Calculated properties

r²SCAN run on Ti2MnIr (space group P4/mmm) finished: principal EFG component Vzz at the Ti site = 0.15 ×10²¹ V/m², asymmetry parameter η of the Ti EFG tensor = 0.34, Ti quadrupolar coupling constant CQ (absolute value) = 0.896 MHz, highest Ti NQR frequency = 0.190 MHz, principal EFG component Vzz at the Mn site = -3.83 ×10²¹ V/m², asymmetry parameter η of the Mn EFG tensor = 0.00
r2SCAN+rVV10 run on KAgSnBr6 (space group P-31c) finished: principal EFG component Vzz at the K site = -0.34 ×10²¹ V/m², asymmetry parameter η of the K EFG tensor = 0.00, K quadrupolar coupling constant CQ (absolute value) = 0.489 MHz, highest K NQR frequency = 0.245 MHz, principal EFG component Vzz at the Ag site = 1.63 ×10²¹ V/m², asymmetry parameter η of the Ag EFG tensor = 0.00
r²SCAN run on orthorhombic Sc(SeO₃)Br (space group Pnma) finished: principal EFG component Vzz at the Br site = 13.6 ×10²¹ V/m², asymmetry parameter η of the Br EFG tensor = 0.20, Br quadrupolar coupling constant CQ (absolute value) = 102 MHz, highest Br NQR frequency = 51.1 MHz
r²SCAN run on ScZr14Ta (space group Amm2) finished: principal EFG component Vzz at the Sc site = -0.89 ×10²¹ V/m², asymmetry parameter η of the Sc EFG tensor = 0.19, Sc quadrupolar coupling constant CQ (absolute value) = 4.75 MHz, highest Sc NQR frequency = 1.01 MHz, principal EFG component Vzz at the Ta site = -6.24 ×10²¹ V/m², asymmetry parameter η of the Ta EFG tensor = 0.63
r²SCAN run on tetragonal Sr₂Rh₆P₅ (space group I4/mmm) finished: principal EFG component Vzz at the Sr site = -2.86 ×10²¹ V/m², asymmetry parameter η of the Sr EFG tensor = 0.00, Sr quadrupolar coupling constant CQ (absolute value) = 21.1 MHz, highest Sr NQR frequency = 3.51 MHz
r²SCAN run on hexagonal La₂CoSi₃ (space group P6/mmm) finished: principal EFG component Vzz at the Co site = 7.02 ×10²¹ V/m², asymmetry parameter η of the Co EFG tensor = 0.56, Co quadrupolar coupling constant CQ (absolute value) = 71.3 MHz, highest Co NQR frequency = 14.8 MHz, principal EFG component Vzz at the Si site = 2.35 ×10²¹ V/m², asymmetry parameter η of the Si EFG tensor = 0.47
r²SCAN run on tetragonal Rb₃Au₂I (space group I4/mmm) finished: principal EFG component Vzz at the I site = 1.82 ×10²¹ V/m², asymmetry parameter η of the I EFG tensor = 0.00, I quadrupolar coupling constant CQ (absolute value) = 30.3 MHz, highest I NQR frequency = 9.10 MHz
r²SCAN run on hexagonal Hf₃Ni₂PdAl₃ (space group P6̄2m) finished: principal EFG component Vzz at the Hf site = 10.5 ×10²¹ V/m², asymmetry parameter η of the Hf EFG tensor = 0.48, Hf quadrupolar coupling constant CQ (absolute value) = 858 MHz, highest Hf NQR frequency = 179 MHz, principal EFG component Vzz at the Ni site = 4.37 ×10²¹ V/m², asymmetry parameter η of the Ni EFG tensor = 0.00
r²SCAN run on monoclinic BaSrCaAu₂ (space group C2/m) finished: principal EFG component Vzz at the Ba site = 6.27 ×10²¹ V/m², asymmetry parameter η of the Ba EFG tensor = 0.10, Ba quadrupolar coupling constant CQ (absolute value) = 35.8 MHz, highest Ba NQR frequency = 17.9 MHz, principal EFG component Vzz at the Sr site = 2.87 ×10²¹ V/m², asymmetry parameter η of the Sr EFG tensor = 0.53
r²SCAN run on orthorhombic Ca₃Au₇Sn₂Ge₂ (space group Imm2) finished: principal EFG component Vzz at the Sn site = 11.1 ×10²¹ V/m², asymmetry parameter η of the Sn EFG tensor = 0.70, principal EFG component Vzz at the Ge site = -3.63 ×10²¹ V/m², asymmetry parameter η of the Ge EFG tensor = 0.83, Ge quadrupolar coupling constant CQ (absolute value) = 17.2 MHz, highest Ge NQR frequency = 2.70 MHz
r²SCAN run on tetragonal BaMg₄Sn₈ (space group I4/mmm) finished: principal EFG component Vzz at the Ba site = 0.50 ×10²¹ V/m², asymmetry parameter η of the Ba EFG tensor = 0.00, Ba quadrupolar coupling constant CQ (absolute value) = 2.84 MHz, highest Ba NQR frequency = 1.42 MHz, principal EFG component Vzz at the Mg site = -0.27 ×10²¹ V/m², asymmetry parameter η of the Mg EFG tensor = 0.77
r²SCAN run on BaSn4Bi (space group Immm) finished: principal EFG component Vzz at the Bi site = -54.8 ×10²¹ V/m², asymmetry parameter η of the Bi EFG tensor = 0.36, Bi quadrupolar coupling constant CQ (absolute value) = 560 MHz, highest Bi NQR frequency = 92.3 MHz
r²SCAN run on Ag5(PO4)Te (space group P4/nmm) finished: principal EFG component Vzz at the Te site = 12.3 ×10²¹ V/m², asymmetry parameter η of the Te EFG tensor = 0.00
r²SCAN run on Sr2SnGe (space group Amm2) finished: principal EFG component Vzz at the Sn site = -20.5 ×10²¹ V/m², asymmetry parameter η of the Sn EFG tensor = 0.63, principal EFG component Vzz at the Ge site = -11.5 ×10²¹ V/m², asymmetry parameter η of the Ge EFG tensor = 0.56, Ge quadrupolar coupling constant CQ (absolute value) = 54.7 MHz, highest Ge NQR frequency = 8.88 MHz
r²SCAN run on orthorhombic La₅RuSn₂ (space group Pbam) finished: principal EFG component Vzz at the Ru site = 16.3 ×10²¹ V/m², asymmetry parameter η of the Ru EFG tensor = 0.38, Ru quadrupolar coupling constant CQ (absolute value) = 181 MHz, highest Ru NQR frequency = 52.8 MHz, principal EFG component Vzz at the Sn site = 5.84 ×10²¹ V/m², asymmetry parameter η of the Sn EFG tensor = 0.11
r²SCAN run on hexagonal lanthanum fluoroselenide (LaSeF) (space group P6̄m2) finished: principal EFG component Vzz at the F site = -4.98 ×10²¹ V/m², asymmetry parameter η of the F EFG tensor = 0.00
r2SCAN+U run on monoclinic CuTi(PO₄)₂ (space group P2₁/m) finished: principal EFG component Vzz at the Cu site = 18.1 ×10²¹ V/m², asymmetry parameter η of the Cu EFG tensor = 0.43, Cu quadrupolar coupling constant CQ (absolute value) = 96.1 MHz, highest Cu NQR frequency = 49.5 MHz, principal EFG component Vzz at the Ti site = 6.31 ×10²¹ V/m², asymmetry parameter η of the Ti EFG tensor = 0.41
r2SCAN+rVV10 run on Ca2SBr2 (space group R-3m) finished: principal EFG component Vzz at the Ca site = 0.30 ×10²¹ V/m², asymmetry parameter η of the Ca EFG tensor = 0.00, Ca quadrupolar coupling constant CQ (absolute value) = 0.296 MHz, highest Ca NQR frequency = 0.064 MHz, principal EFG component Vzz at the S site = -0.94 ×10²¹ V/m², asymmetry parameter η of the S EFG tensor = 0.00
r²SCAN run on rhombohedral Ba₂RuPdGa₆ (space group R3̄m) finished: principal EFG component Vzz at the Ba site = -7.91 ×10²¹ V/m², asymmetry parameter η of the Ba EFG tensor = 0.00, Ba quadrupolar coupling constant CQ (absolute value) = 45.1 MHz, highest Ba NQR frequency = 22.6 MHz, principal EFG component Vzz at the Ru site = -0.03 ×10²¹ V/m², principal EFG component Vzz at the Pd site = 3.84 ×10²¹ V/m²
r²SCAN run on orthorhombic LiAc₂BiS₅ (space group Cmc2₁) finished: principal EFG component Vzz at the Li site = 0.136 ×10²¹ V/m², asymmetry parameter η of the Li EFG tensor = 0.32, Li quadrupolar coupling constant CQ (absolute value) = 0.131 MHz, highest Li NQR frequency = 0.067 MHz, principal EFG component Vzz at the Bi site = -16.2 ×10²¹ V/m², asymmetry parameter η of the Bi EFG tensor = 0.25
r2SCAN+rVV10 run on monoclinic K₂HoYSe₄ (space group P2/m) finished: principal EFG component Vzz at the Y site = 1.12 ×10²¹ V/m², asymmetry parameter η of the Y EFG tensor = 0.11
r2SCAN+rVV10 run on BaCaS2 (space group P4/nmm) finished: principal EFG component Vzz at the Ba site = 5.67 ×10²¹ V/m², asymmetry parameter η of the Ba EFG tensor = 0.00, Ba quadrupolar coupling constant CQ (absolute value) = 32.3 MHz, highest Ba NQR frequency = 16.2 MHz, principal EFG component Vzz at the Ca site = -2.68 ×10²¹ V/m², asymmetry parameter η of the Ca EFG tensor = 0.00
r2SCAN+rVV10 run on trigonal Ba₂OClF (space group P3m1) finished: principal EFG component Vzz at the O site = -1.20 ×10²¹ V/m², asymmetry parameter η of the O EFG tensor = 0.00, O quadrupolar coupling constant CQ (absolute value) = 0.745 MHz, highest O NQR frequency = 0.224 MHz, principal EFG component Vzz at the Cl site = 0.61 ×10²¹ V/m², asymmetry parameter η of the Cl EFG tensor = 0.00
r2SCAN+rVV10 run on monoclinic Ba₆Bi₂SbAt₃ (space group C2/m) finished: principal EFG component Vzz at the Bi site = 11.1 ×10²¹ V/m², asymmetry parameter η of the Bi EFG tensor = 0.00, Bi quadrupolar coupling constant CQ (absolute value) = 113 MHz, highest Bi NQR frequency = 18.8 MHz, principal EFG component Vzz at the Sb site = 4.77 ×10²¹ V/m², asymmetry parameter η of the Sb EFG tensor = 0.01